Simulation summary

PtNiGe2 [#31], (100) surface, 7.1 Å slab by LDA -> ⟨d_NN⟩ 2.359 Å, distance between the top and bottom atomic planes of the slab 5.573 Å, minimum nearest-neighbour distance 2.281 Å
Mo3WSi8 [#71], (010) surface, 11.8 Å slab by rSCAN -> density of states within about 0.2 eV of the Fermi energy 0.274 states/eV per atom
Zn2AsI [#156], (11-20) surface, 4.2 Å slab by PBEsol -> surface energy per unit area 0.22 J/m2
HfPbSi4N8 [P1] by GFN1-xTB (tight binding) -> bulk elastic modulus 152 GPa
scheelite-type PbWO4 [I41/a], (001) surface, 9.2 Å film by PBE -> valence band maximum below the vacuum level 7.26 eV
NbP [#187], (11-20) surface, 4.9 Å slab by LDA -> density of states within about 0.2 eV of the Fermi energy 1.020 states/eV per atom
InGa2SbAs2 [#156], (11-20) surface, 6.4 Å slab by PBE -> conduction band minimum below the vacuum level 4.46 eV
ZrGeTe4 [#36], (110) surface, 3.9 Å slab by PBE -> conduction band minimum below the vacuum level 3.83 eV